DFT results

r2SCAN+D3(BJ) predicts that Al1 In1 Se2 Te1 (space group Cm) has a hole effective mass m_h* harmonically averaged over directions of 0.581 m₀, a Voigt–Reuss–Hill shear modulus of 16.04 GPa, an E_VRH of 41.11 GPa and a ν_H of 0.282.